DFT results

DFT-HSE06 gives Cu3Te4Cl3 (C2221) a calculated band gap of 1.59 eV.

r2SCAN+U gives FrFeMo₂O₈ (francium iron molybdenum oxide) (C2/m, #12) a density of 4.26 g cm⁻³ and an energy above the convex hull of competing phases of -14 meV/atom.

DFT-r2SCAN predicts that Ta₄O₇Cl₅ (Cmmm, #65) has a ΔHf of -2.49 eV atom⁻¹.

HSEsol predicts that Li₂BeCl₄ (lithium beryllium chloride) (I4̄2m, #121) has an average volume per atom of 22.6 Å^3/atom.

Experimentally, Na0.5Bi0.5TiO3 (alloy, rhombohedral perovskite, R3c) has a density of 6.01 g/cm³ (ceramic, X-ray density, powder XRD Rietveld). DFT-r2SCAN predicts that NaBiTi₂O₆ (sodium bismuth titanium oxide) (P4mm, #99) has a density of 5.99 g cm⁻³, an energy above the convex hull of competing phases of 60 meV/atom and an E_coh of 5.56 eV atom⁻¹.

DFT-r2SCAN predicts that NaLiThTeO6 (P42/m) has a magnetization M of 0.00 μ_B/atom.

G₀W₀@r2SCAN predicts that α-ScO(OH) (Pnma) has a calculated difference between the direct and fundamental G0W0 band gaps without excitonic effects of 0.06 eV.

DFT-PBE gives TbCrO₄ (terbium chromium oxide) (I4₁/amd, #141) (remark: 4f moments left out) a magnetization M of 0.17 μ_B/atom.

DFT-PBE predicts that CuNiF7 (P-1) has an average volume per atom of 11.8 Å^3/atom.

DFT-r2SCAN predicts that Na₂CrMoS₄ (sodium chromium molybdenum sulfide) (P2/m, #10) has a density of 3.65 g cm⁻³, an energy above the convex hull of competing phases of 36 meV/atom and an E_coh of 4.02 eV atom⁻¹.

DFT-r2SCAN gives HfZr2 (P6/mmm) a ΔHf of -0.03 eV atom⁻¹.

r2SCAN+U predicts that K₅V₁₀O₄F₁₇ (Cmm2, #35) has a density of 3.81 g cm⁻³ and an energy above the convex hull of competing phases of 35 meV/atom.

r2SCAN+U predicts that CrNbF6 (I4/m) has a largest atomic magnetic moment of 3.14 Bohr magnetons, a μ0M of 0.45 T and an energy of the lowest non-ferromagnetic order relative to the ferromagnetic state of 2 meV per magnetic atom.

DFT-PBE predicts that LiMnPO₄ (Cmcm, #63) has a ΔHf of -2.07 eV atom⁻¹.

In experiments on UFe4P12 (Im-3), the band gap is 0.05 eV (filled skutterudite, single crystal, transport gap from exp(Eg/2kT) fit, resistivity vs temperature). DFT-HSE06 predicts that filled skutterudite UFe₄P₁₂ has a calculated band gap of 1.08 eV.

DFT-HSE06 predicts that RbCu₄Cl₅ (rubidium copper chloride) (I4̄, #82) has a calculated band gap of 2.73 eV.